Relaxed structures from a DFT study of the aqueous cleavage of the Ge-O bond of GeH3-OH by HF with H3O⁺; 3 further explicit waters, its parts already together

They can include metastable forms and fragments. Learned potentials proposed many of the starting structures.

The reactants' complex (1 F, 1 Ge, 14 H and 5 O atoms, charge +1, singlet), relaxed in B3LYP-D4 in a continuum of water:
21
pbc="F F F"
Ge 1.271 -0.164 0.466
O 1.259 1.189 -0.931
F 1.006 -1.881 2.336
O -1.258 1.584 -1.358
O -1.396 -2.027 2.189
O 2.519 0.549 -3.12
O -2.402 0.115 0.757
H 0.496 -1.276 -0.231
H 0.547 0.655 1.524
H 2.771 -0.368 0.637
H 1.745 0.929 -1.783
H -0.018 -1.953 2.309
H -1.691 1.083 -0.626
H 0.291 1.416 -1.166
H -1.546 2.503 -1.244
H -1.829 -1.989 3.058
H -1.751 -1.255 1.676
H 3.482 0.603 -3.008
H 2.351 -0.369 -3.388
H -2.551 0.798 1.432
H -3.295 -0.14 0.472
